Simulation summary

| Compound | Space group | Method | Result |
|---|---|---|---|
| Cs3Pb2Br9 | P-3m1 | r²SCAN+rVV10 | minimum lead–bromine bond distance d_min 2.73 Å; minimum cesium–bromine bond distance d_min 3.86 Å |
| CuRhYb | No. 74 | DFT-r2SCAN | dNN(Cu–Cu) 2.48 Å; minimum rhodium–copper bond distance d_min 2.61 Å; minimum ytterbium–rhodium bond distance d_min 2.97 Å |
| CuK4Si2O7 | No. 2 | r²SCAN+U | minimum silicon–oxygen bond distance d_min 1.59 Å; minimum copper–oxygen bond distance d_min 1.96 Å; minimum potassium–oxygen bond distance d_min 2.65 Å |
| MnSn3P4O16 | No. 6 | r²SCAN+U | minimum phosphorus–oxygen bond distance d_min 1.48 Å; minimum tin–oxygen bond distance d_min 2.01 Å; minimum manganese–oxygen bond distance d_min 2.10 Å |